Simulation summary

With r2SCAN, we obtain for As7 Rh12 Sr2 (P-6, #174) an imaginary part of the interband dielectric function averaged over 800–2500 nm of 32.4, a ⟨σ_abs⟩/V over the 700–1350 nm band for a small sphere in H₂O of 4.3 μm² per μm³ and a ⟨σ_abs⟩/V over the 400–700 nm band for a small sphere in H₂O of 15.0 μm² per μm³.
With HSE06, we obtain for Ag1 Cs1 Te2 (C2/m, #12) a theoretical band gap of 0.83 eV.
With HSEsol, we obtain for BaZnOSe (Cmcm) a theoretical Eg (direct) of 2.99 eV, a density ρ of 6.12 g/cm3 and a formation energy ΔEcp relative to the most competing phases of 23 meV atom⁻¹.
With r2SCAN, from the Fermi surface, we obtain for Al8 Cu4 Lu1 (I4/mmm, #139) an average plasma frequency of 4.49 eV.
Calculations on Ag1 K1 Se1 (P4/nmm, #129) with strained cells' stresses (r2SCAN+rVV10) yield an AMSET input longitudinal modulus of 54 GPa.
With r2SCAN, with independent particles, we obtain for As1 Au4 Cd10 (R3m, #160) a film k at 193 nm of 1.32 and a Re(ñ) of the film at 193 nm of 0.78.
With HSE06, we obtain for CaSiO3 (P21/c) a theoretical band gap of 6.74 eV.
Calculations on Cu2InAlSe2S2 (P1) with a fit to the RPA's screening (on r2SCAN's bands) yield a screening wave vector of 1.24 Å⁻¹.
With r2SCAN, we obtain for O5 Si1 Zn2 (Imm2, #44) a theoretical band gap of 2.93 eV.
With LDA, we obtain for Ge1 Pd1 Se1 (P2_13, #198) a density ρ of 8.02 g/cm3, a formation energy ΔEcp relative to the most competing phases of 21 meV atom⁻¹ and a density of states at the Fermi level of 0.09 per eV per atom.
With r2SCAN, we obtain for the (111) surface of Ba3LaAu4 (P4/mmm) a surface energy per unit area of 0.59 J/m2.
Calculations on the (11-24) facet of Ni2In-type CaF2 with r2SCAN+rVV10 (remark: perhaps lowered by a distortion) yield a surface energy per unit area of 0.37 J/m2. In experiments on CaF2 (phase not stated), the surface energy is 0.45 J/m² (78 K).